DFT results

Compound, Space group, Case, Functional, Result
Ga₂NiRh₃, P-3m1, -, PET-OMat-S (machine-learned potential), heat of formation -0.47 eV atom⁻¹
B₃N₂As, I-4m2, "-3.6% uniaxial strain along [001], other dimensions held", r2SCAN, strain energy per atom 18.80 meV per atom; uniaxial stress σ (positive in tension) -20.23 GPa